First-principles data

formula; system; functional; remark; result
aqueous cleavage of the Si-O bond of Si(CH3)(OH)2-OSiH3 (a cluster model of a low-k organosilicate) by NH2OH (by its O); with 3 extra explicit water molecules and 1 M etchant, via an associative route; r2SCAN-D4/SMD//B3LYP-D4; "this method missed its lab check; the change with temperature is unreliable"; log10 of the Eyring rate per bond in s⁻¹ (80 °C, 1 mol/L of etchant) -1.5
Sn-O bond-breaking step in wet etching of SnO2 (modeled by the Sn(OH)3-OSn(OH)3 cluster) by liquid water; neat H₂O, hydrolytic route, 4 added explicit H₂O; ωB97M-V/C-PCM//B3LYP-D4; "this method missed its lab check; the change with temperature is unreliable; the metal has fewer neighbors than in many solids, so may react far more easily than its film; the metal may hold too few waters; ωB97M-V's barriers on metals are below measured ones; forms with a further bridge, which can be much lower, were left out"; "log10 of the Eyring rate per bond in s⁻¹ (80 °C, in pure water) 6.2; log10 of the Eyring rate per bond in s⁻¹ (160 °C, in pure water) 7.4"
Ge-H bond cleavage in Ge(GeH3)2(SiH3)-H (SiGe cluster model) by aqueous OH⁻; with 3 extra water molecules treated explicitly, 1 mol L⁻¹ etchant, direct pathway involving no adduct; r2SCAN-D4/SMD//B3LYP-D4; "this method missed its lab check; the change with temperature is unreliable; ωB97M-V's barriers for Ge and SiGe are far above those from measured etch rates"; log10 of the Eyring rate per bond in s⁻¹ (80 °C, 1 mol/L of etchant) -6.7
H3PO4 attack on a Si(NH2)3-NHSi(CH3)3 cluster representing SiCN with Si–N bond rupture in aqueous medium; with 3 extra explicit water molecules and 1 M etchant, via an associative route; r2SCAN-D4/SMD//B3LYP-D4; "this method missed its lab check; the change with temperature is unreliable; probably overstates the barrier, as another protonated group would leave first; ωB97M-V's Si-N barriers are far below those from measured etch rates"; "log10 of the Eyring rate per bond in s⁻¹ (80 °C, 1 mol/L of etchant) 6.2; log10 of the Eyring rate per bond in s⁻¹ (160 °C, 1 mol/L of etchant) 7.7"
aqueous cleavage of the Si-N bond of Si(NH2)3-N(SiH3)2 (a cluster model of silicon nitride) by NH2OH (by its O); with 3 extra explicit water molecules and 1 M etchant, via an associative route; LC-ωPBE-D3(BJ)/SMD//B3LYP-D4; "this method missed its lab check; the change with temperature is unreliable; ωB97M-V's Si-N barriers are far below those from measured etch rates"; log10 of the Eyring rate per bond in s⁻¹ (80 °C, 1 mol/L of etchant) 1.1
Si-Si bond cleavage in SiH2(OH)-Si(SiH3)3 (a cluster model of silicon) by F⁻ in aqueous solution; with 3 extra explicit water molecules and 1 M etchant, via an associative route; LC-ωPBE-D3(BJ)/SMD//B3LYP-D4; "this method missed its lab check; the change with temperature is unreliable; B3LYP-D4 and ωB97M-V disagree, so the saddle may be misplaced"; log10 of the Eyring rate per bond in s⁻¹ (80 °C, 1 mol/L of etchant) 2.1
oxidative attack of aqueous HO2⁻ on the Si–Ge bond of the Si(GeH3)2F–GeH3 cluster model of SiGe; extra explicit H2O: 3, etchant: 1 mol/L, reaction type: multistep oxidation; ωB97M-V/C-PCM//B3LYP-D4; "this method missed its lab check; the change with temperature is unreliable; rough, as its top isn't a saddle; ωB97M-V's barriers for Ge and SiGe are far above those from measured etch rates"; log10 of the Eyring rate per bond in s⁻¹ (80 °C, 1 mol/L of etchant) 4.1
aqueous cleavage of the Si-N bond of Si(OH)2-NH in the ring Si(OH)2NH(SiH2NH)2 (a cluster model of silicon nitride) by HF with H3O⁺; associative mechanism, 3 additional explicit waters, preformed etchant complex at 1 mol/L; ωB97M-V/C-PCM//B3LYP-D4; "this method missed its lab check; the change with temperature is unreliable; ωB97M-V's Si-N barriers are far below those from measured etch rates"; log10 of the Eyring rate per bond in s⁻¹ (80 °C, 1 mol/L of preassociated etchant) 9.3